A thin (001)-oriented layer of niobium (ca. 14 Å thick, outermost niobium exchanged for tantalum) was studied in LDA, where its D(E) averaged from about 0.2 eV below to about 0.2 eV above E_F equals 1.123 states/eV per atom.
Within LDA, a K_i[0] center in K2SrSnBr6 in R3 (simulation box of 30 atoms) is found to have a calculated largest spacing between adjacent energy levels near the Fermi level of 2.715 eV and a calculated ε(lowest unoccupied) − ε(highest occupied) of 0.270 eV.
The (11-20) face of MgLaSc2Pd4 in R-3m (9.1 Å thick layer) was studied in HSE06, where its calculated VBM–CBM gap equals 0.00 eV.
Within HSE06+D3(BJ), a sheet of ZrSnS2Se2 in Pmn21 (3 layers) is found to have an ionization potential (IP) of 6.62 eV.
Hf4NbMoC2N4 in P1 was studied in HISS+SOC (remark: doubtful: it includes the strain energy of another functional's geometry), where its ΔE_mix vs. Amm2 Hf4NbMoN6 and Amm2 Hf4NbMoC6 equals -5.527 meV per atom.
The (100) face of AgPS in Pnma (11.8 Å thick layer) was studied in optB88-vdW, where its CBM depth below vacuum equals 4.58 eV.
Within PBEsol, the (11-20) face of dibarium nitride in R-3m (5.9 Å thick layer) is found to have an average nearest-neighbor distance of 2.488 Å, a geometric slab thickness excluding atomic radii of 4.169 Å and a shortest interatomic distance d_min of 2.420 Å.
Within r²SCAN+rVV10, a Ga_Mn center in a sheet of CaMnCl4 (1/6 substitution) is found to have a net spin magnetic moment per cell of 26 μB and a highest spin moment of any atom of 4.587 μB.
K5AuCl4 in C2/m was studied in HISS+SOC, where its calculated VBM–CBM gap equals 3.86 eV.
A v_S[0] center (site 1 of 2) in a sheet of ZrS2Br2 (simulation box of 30 atoms) was studied in r²SCAN (remark: doubtful), where its ionization potential (IP) equals 6.55 eV.
Within r²SCAN, a v_C[0] center (site 3 of 3) in Nb2Ti3C5 in R-3m (pure-element reservoirs, 40-atom supercell) is found to have an energy of formation of 1.01 eV.
Within HSE06, the (100) face of ordered ZrIn0.5Al0.5 in I-4m2 (10.4 Å thick layer) is found to have a calculated VBM–CBM gap of 0.00 eV.
Within PBEsol, a neutral O interstitial in MnGa4Al in I4/mcm (24-atom cell) (remark: doubtful) is found to have a net spin magnetic moment per cell of 3.551 μB.
Within PBEsol, the (001) face of Zr2RhNi6 in C2/m (6.0 Å thick layer) is found to have an E_vac − E_F of 4.96 eV.
A Ru_i[0] center in LaRuRhAs2 in I-4m2 (simulation box of 25 atoms) was studied in r²SCAN+D3(BJ), where its D(E) averaged from about 0.4 eV below to about 0.4 eV above E_F equals 0.498 states/eV per atom.
Within SevenNet-0 (machine-learned potential), a neutral Se vacancy (site 3 of 7) in TaMo3Se7Te in Cm (24-atom cell, from the pure elements) (remark: doubtful: it includes the strain energy of another functional's geometry) is found to have an energy of formation of 2.20 eV.
Nb2WMo4 in Fmm2 was studied in r²SCAN, where its D(E) averaged from about 0.2 eV below to about 0.2 eV above E_F equals 0.520 states/eV per atom.
The (11-20) face of ordered Cd0.2Hg0.8Se0.4Te0.6 in R3m (9.0 Å thick layer) was studied in TASK (remark: doubtful: the cells may differ in a second way, such as a distortion that only some of them made, so their differences needn't come from the stated change), where its CBM depth below vacuum equals 3.94 eV.
Within PBE0, a Hf_Bi center (site 2 of 2) in ordered BiOCl0.5Br0.5 in P4mm (1/8 substitution) is found to have a calculated largest spacing between adjacent energy levels near the Fermi level of 3.516 eV and a calculated ε(lowest unoccupied) − ε(highest occupied) of 0.000 eV.
Within r²SCAN, a Cd_Zn center (site 2 of 3) in Y2AgZn4Al3 in C222 (1/12 substitution) (remark: doubtful) is found to have a D(E) averaged from about 0.4 eV below to about 0.4 eV above E_F of 0.354 states/eV per atom.
The (001) surface of PbO2 in Pnnm (8.5 Å film) was studied in r²SCAN, where its CBM depth below vacuum equals 6.55 eV.
In2Al3P3S3 in Pmm2 was studied in PET-MAD-S 1.6 (machine-learned potential), where its formation energy equals -0.76 eV/atom.
The (100) face of LaAg2Al2 in P4/nmm (8.8 Å thick layer) was studied in PET-MAD-S 1.6 (machine-learned potential), where its specific surface energy equals 1.20 J/m2.
The (10-10) surface of Pb6STe5 in P-3m1 (3.9 Å film) was studied in vdW-DF-cx, where its ionization potential (IP) equals 4.55 eV.
A sheet of ScI3 in R-3 (2 layers) was studied in HSE06+D3, where its average nearest-neighbor distance equals 2.883 Å, its thickness t measured between outermost atomic centres equals 10.40 Å and its mean interlayer distance equals 7.055 Å.
The (110) face of Ba2Sr8Mg in C2/m (6.1 Å thick layer) was studied in r²SCAN+SOC, where its E_vac − E_F equals 2.41 eV.
Experimentally, CaSiO3 (P-1) has a formation enthalpy of -378.6 kcal/mol (β (wollastonite), 298 K). Within BLYP, breyite (calcium metasilicate) (remark: doubtful: it includes the strain energy of another functional's geometry) is found to have a formation energy of -3.14 eV/atom.
Within r²SCAN+D3(BJ)-ATM, a neutral Li-on-Nb antisite in LiBa3Nb2O9 in P-3m1 (30-atom cell, from the pure elements) is found to have an energy of formation of 13.33 eV.
A two-dimensional structure of Hf3Se2 in I4/mmm (thickness of 3 layers) was studied in optB88-vdW, where its calculated VBM–CBM gap equals 0.00 eV.
The (010) face of Hf4NbC2N3 in Cm (4.5 Å thick layer) was studied in HSE12s, where its calculated VBM–CBM gap equals 0.00 eV.
Within N12, Ga substituting for Ge in K4Au7Ge2 in R-3m (1 in 4) is found to have a D(E) averaged from about 0.4 eV below to about 0.4 eV above E_F of 0.248 states/eV per atom.
The (11-20) face of lanthanum platinum bismuthide in P63mc (7.1 Å thick layer) was studied in r²SCAN, where its average nearest-neighbor distance equals 2.842 Å, its geometric slab thickness excluding atomic radii equals 5.248 Å and its shortest interatomic distance d_min equals 2.771 Å.